First-principles data

r²SCAN run on rhombohedral La₃Pt₈Zn in R3m, No. 160 finished: reflectance (λ = 450 nm) = 54 %, reflectance (λ = 550 nm) = 51 %, reflectance (λ = 633 nm) = 51 %, reflectance (λ = 650 nm) = 51 %